DFT results

WC gives C49 titanium disilicide an average DOS within approximately ±0.2 eV of the Fermi level of 0.272 states/eV per atom.